Calculated properties

Within r²SCAN, ScTa₆C₃S₆ [#12] (remark: metallic, and in good metals electrons carry most of the heat) is found to have a bulk modulus divided by modulus of rigidity of 1.53, a speed of longitudinal sound waves of 5.16 km/s, a transverse acoustic velocity of 3.05 km/s, a mean sound speed of 3.37 km/s, a TD of 399 K and a minimum lattice thermal conductivity κ_min of 0.99 W m⁻¹ K⁻¹.